Calculated properties

| crystal | system | method | remark | molecular adsorption energy (negative if bound) [eV] |
|---|---|---|---|---|
| amorphous Al2O3 with 7.2 OH per 100 Å² of surface | dicarbonyl(methylcyclopentadienyl)(nitrosyl)molybdenum adsorbed on a full inhibitor layer of aniline (bound by aniline + OH* → C6H6N* + H2O; 4.5 per nm²), less one molecule per cell,, 1.11 nm² cell | HSE06-D3(BJ)//r2SCAN+rVV10 | not checked against measurements; one patch of a glass that a learned potential made; the slab has a lower form | -0.68 |
| non-crystalline Si3N4 with 4.3 surface NH2 and 4.3 surface NH per square nanometer | H2 adsorbed on a full inhibitor layer of HCOOH (bound by HCOOH + NH2* → CHO2* + NH3; 4.3 per nm²), 1.16 nm² cell | optB88-vdW//r2SCAN+rVV10 | r2SCAN+rVV10 missed its lab check on layers' densities and losses; one patch of a glass that a learned potential made; the slab has a lower form | -0.13 |
| clean W(110) surface | dicarbonyl(methylcyclopentadienyl)(nitrosyl)molybdenum adsorbed, 1.13 nm² cell | r2SCAN+rVV10 | the adsorbed molecule has a nearly broken bond | -7.07 |
| bare Ru(0001) | dicarbonyl(cyclopentadienyl)cobalt adsorbed on a full inhibitor layer of bis(dimethylamino)dimethylsilane (bound by SiMe2(NMe2)2 → SiC6H17N2* + ½ H2; 1.9 per nm²), 1.57 nm² cell | r2SCAN+rVV10 | not checked against measurements; it binds more strongly between the inhibitors | -0.53 |
| amorphous SiO2 with 4.1 OH per 100 Å² of surface | isopropanol adsorbed, 1.45 nm² cell | optB88-vdW//r2SCAN+rVV10 | not checked against measurements; one patch of a glass that a learned potential made; the slab has a lower form | -1.22 |
| clean Cu(111) surface | RuO4 adsorbed on a full inhibitor layer of aniline (bound by aniline → C6H6N* + ½ H2; 5.4 per nm²), 1.48 nm² cell | rev-vdW-DF2//r2SCAN+rVV10 | not checked against measurements | -0.55 |
| amorphous HfO2 with 6.7 OH per nm² | dimethylbis(methylcyclopentadienyl)hafnium adsorbed on a full inhibitor layer of (dimethylamino)trimethylsilane (bound by SiMe3(NMe2) + H* → SiC3H9* + C2H7N; 2.5 per nm²), 1.19 nm² cell | r2SCAN+rVV10 | not checked against measurements; one patch of a glass that a learned potential made | -0.75 |
| clean Mo(110) surface | Mo(C6H6)2 adsorbed on a full inhibitor layer of (dimethylamino)trimethylsilane (bound by SiMe3(NMe2) → SiC5H14N* + ½ H2; 2.0 per nm²), less one molecule per cell,, 1.54 nm² cell | rev-vdW-DF2//r2SCAN+rVV10 | not checked against measurements; a structure isn't fully relaxed | -2.76 |
| TiN (100), bare | H2O adsorbed on a full inhibitor layer of acetylacetone (enol) (bound by Hacac → C5H7O2* + ½ H2; 3.4 per nm²), 1.78 nm² cell | optB88-vdW//r2SCAN+rVV10 | r2SCAN+rVV10 missed its lab check on layers' densities and losses | -1.06 |